Simulation summary

CaPdGa2Ge [I4mm]
functional: PBEsol
remark: without LO-TO splitting
maximum zone-center phonon frequency (no LO-TO splitting): 232 1/cm

SnC [P3m1]
functional: PBEsol
remark: without LO-TO splitting
maximum zone-center phonon frequency (no LO-TO splitting): 648 1/cm

BaSi7P10 [P1]
functional: PET-OMat-S (machine-learned potential)
remark: without LO-TO splitting
maximum zone-center phonon frequency (no LO-TO splitting): 505 1/cm

CaZn2Ga [R-3m]
functional: HSE06
remark: without LO-TO splitting
maximum zone-center phonon frequency (no LO-TO splitting): 205 1/cm

V3Cr4 [R-3]
functional: MACE-MPA-0 (machine-learned potential)
remark: without LO-TO splitting
maximum zone-center phonon frequency (no LO-TO splitting): 323 1/cm

kotulskite (PdTe), [1-100]–[0001] shear strain: +2.25%
functional: HSE06
remark: without LO-TO splitting
maximum zone-center phonon frequency (no LO-TO splitting): 174 1/cm

Ti3TaSn2 [P-3m1]
functional: PET-OMAD-S (machine-learned potential)
remark: without LO-TO splitting
maximum zone-center phonon frequency (no LO-TO splitting): 280 1/cm

TlUF6 [R-3]
functional: LDA+U
remark: doubtful; without LO-TO splitting
maximum zone-center phonon frequency (no LO-TO splitting): 597 1/cm